DFT results

Compound; Symmetry; System; Theory; Result
rhombohedral In3Te4; R-3m, No. 166; spin-orbit: if heavy; Eliashberg theory (on r2SCAN's linear response, with PBEsol's spin-orbit correction); "ξ_clean (r²SCAN, incl. spin-orbit coupling correction, if any) 776 nm; λ⟨ω²⟩ (r2SCAN, with any SOC correction) 36 meV²"
tetragonal Li6SnGe; P4/mmm, No. 123; spin-orbit: if heavy; Eliashberg theory (on r2SCAN's linear response, with PBEsol's spin-orbit correction); "ξ_clean (r²SCAN, incl. spin-orbit coupling correction, if any) 782 nm; λ⟨ω²⟩ (r2SCAN, with any SOC correction) 323 meV²"
tetragonal CoIrSi4; I4_1/amd, No. 141; spin-orbit: if heavy; Eliashberg theory (on r2SCAN's linear response, with PBEsol's spin-orbit correction); "ξ_clean (r²SCAN, incl. spin-orbit coupling correction, if any) 130 nm; superconducting gap variation across the Fermi surface (r2SCAN, SOC-corrected where applicable) 42 %; λ⟨ω²⟩ (r2SCAN, with any SOC correction) 452 meV²"